Computed values

r2SCAN meta-GGA gives a Ga atom (bonded to 4 O; 2.93 Å from the defect) at an O vacancy (charge +2; the missing O was bonded to 2 Ga and 1 Zn; nearest metals Ga at 2.5 Å, Ga at 2.9 Å, Zn at 3.0 Å, Ga at 3.6 Å and In at 3.8 Å) in amorphous InGaZnO4 with a low mass density of 4.75 g cm⁻³ (remark: not checked against measurements; a learned potential made the glass; without the cell's charged background, about 0.2 eV higher per unit of positive charge; with the core hole its sign may differ) an initial-state Ga 1s binding energy relative to the average for gallium in the defect-free film of 0.65 eV and a Ga 1s binding energy shift without final-state effects, relative to the same atom in the absence of the defect of 0.99 eV.